r2SCAN+rVV10 gives Ga₄Ru₃Fe in P4/mmm a DOS within ~0.4 eV of E_F of 0.631 states/eV per atom, a spin polarization P close to the Fermi level of -21.40 % and a maximum local spin moment of 2.487 μB.
GGA-PBEsol gives a neutral B interstitial in Zr5Rh2Pt in Fmmm (32-atom cell) a DOS within ~0.4 eV of E_F of 1.097 states/eV per atom.
rVV10 gives a neutral Se vacancy (V_Se) (next to 2 Hf and 1 Ti) in TiHf₃Se₆Te₂ in P2/m (calculated in a cell of 24 atoms) a DOS within ~0.4 eV of E_F of 0.561 states/eV per atom.
r²SCAN predicts that Sn₂AuPd₃Sb₆ in R-3 has a DOS within ~0.4 eV of E_F of 0.421 states/eV per atom.
HSE gives a neutral La-on-Pt antisite defect (La_Pt) in Pt₂La₃Si₄ in C2/m (calculated in a cell of 27 atoms) a DOS within ~0.4 eV of E_F of 0.427 states/eV per atom.
r2SCAN-L predicts that As substituting for Ge in WGe2 in I4/mmm (1 in 18) has a DOS within ~0.4 eV of E_F of 0.263 states/eV per atom.
r2SCAN+D3(BJ) predicts that an As-for-S substitution (As_S) (site 4 of 4) in MoWTa₂S₈ in Imm2 (1/16 substitution) has a DOS within ~0.4 eV of E_F of 0.476 states/eV per atom.
r²SCAN gives D022 TaPd3 in I4/mmm a DOS within ~0.4 eV of E_F of 0.361 states/eV per atom.
GGA-PBEsol gives a B-for-C substitution (B_C) in Si₅C in P-3m1 (1/6 substitution) a DOS within ~0.4 eV of E_F of 0.110 states/eV per atom.
HISS gives neutral interstitial O (Oᵢ) in AgSr₂GeSi₂ in Fmmm (calculated in a cell of 24 atoms) (remark: doubtful: the average over energy may be far from the value at the Fermi level itself, and can even change the other way) a DOS within ~0.4 eV of E_F of 0.145 states/eV per atom.
r²SCAN predicts that BaAg2VS4 in I222 has a DOS within ~0.4 eV of E_F of 0.264 states/eV per atom, a spin polarization P close to the Fermi level of 91.37 % and a maximum local spin moment of 1.109 μB.
GGA-PBEsol gives a Si-for-Ga substitution (Si_Ga) in Ga₂Ag₃Ca in P6/mmm (1/12 substitution) a DOS within ~0.4 eV of E_F of 0.397 states/eV per atom.
mBEEF gives a neutral Te vacancy (V_Te) in PdTe in R-3m (calculated in a cell of 28 atoms) a DOS within ~0.4 eV of E_F of 0.495 states/eV per atom.
r²SCAN gives CuCoMo₂Nb₂Ti₂ in P-4m2 a DOS within ~0.4 eV of E_F of 0.705 states/eV per atom, a spin polarization P close to the Fermi level of 12.17 % and a maximum local spin moment of 1.333 μB.
GGA-PBEsol predicts that an O-for-N substitution (O_N) in ZrScN₂ in R-3m (1/14 substitution) has a DOS within ~0.4 eV of E_F of 0.240 states/eV per atom.
GGA-PBEsol predicts that a C-for-B substitution (C_B) in Pt₈CaSrB₂ in P6/mmm (with 25% carbon) has a DOS within ~0.4 eV of E_F of 0.495 states/eV per atom.